| compound | space group | case | method | remark | result |
|---|---|---|---|---|---|
| baddeleyite-type HfO$_2$ | - | interstitial Ag atom, net spin moment: 0 μB for charge +1, 1 μB for charge 0 | r²SCAN | one charge is never the lowest (negative U); the host also self-traps holes; such values missed their lab check | full width at half maximum of the emission band at 0 K for hole capture at charge 0 0.50 eV |
| 4H-SiC | - | interstitial W atom, net spin moment: 1 μB for charge +3, 0 μB for charge +2 | HISS | such values missed their lab check | emission FWHM at 0 K for electron capture in charge state +3 0.35 eV; full width at half maximum of the emission band at 0 K for hole capture at charge +2 0.33 eV |
| diamond cubic Si | Fd-3m | vacancy of Si next to interstitial Li, net spin 2 μB at charge -1 and 1 μB at charge -2 | HISS | the spin is unsure; such values missed their lab check | full width at half maximum of the emission band at 0 K for hole capture at charge -2 0.16 eV |
| gallium nitride (GaN) | - | interstitial Ni atom, net spin moment: 1 μB for charge +1, 0 μB for charge 0 | r²SCAN | such values missed their lab check | full width at half maximum of the emission band at 0 K for hole capture at charge 0 0.34 eV |